Calculated properties

| formula | space group | theory | result |
|---|---|---|---|
| KSr2AcTe4 | #10 | r²SCAN+rVV10 | mean electron mass 0.43 m_e |
| Tl2TiBr5Cl | I4mm | r²SCAN+rVV10 | nearest neighbours (Ti–Cl) 2.31 Å; nearest neighbours (Ti–Br) 2.49 Å; nearest neighbours (Tl–Br) 3.56 Å |
| LaY2N3 | #12 | HSE06 | theoretical band gap 1.07 eV |
| C12H16CdN2O10 | #2 | r²SCAN+rVV10 | mean Bader basin volume (N) 13.2 Å³; mean Bader basin volume (H) 3.1 Å³; mean Bader basin volume (Cd) 14.8 Å³; mean Bader basin volume (C) 8.3 Å³; mean Bader basin volume (O) 17.2 Å³ |